{"compound": "Rh2LaB2N", "space_group": "No. 139", "system": "Va_Rh[0], 30-atom cell, from the pure elements", "method": "r2SCAN+SOC", "remark": "doubtful: it includes the strain energy of another functional's geometry", "E_form [eV]": 2.92}
{"compound": "Mg2Ge", "space_group": "P4/nmm", "method": "LDA", "mean density of states in a window of roughly ±0.4 eV centred on E_F [states/eV per atom]": 0.284}
{"compound": "VNiGe", "space_group": "P21/m", "system": "(010) surface, 8.1 Å film", "method": "r2SCAN+rVV10", "work function [eV]": 4.73}
{"compound": "BaCaZnBi2", "space_group": "Cmc21", "system": "(100) surface, 7.1 Å film", "method": "r2SCAN", "surface energy γ [J/m2]": 0.64}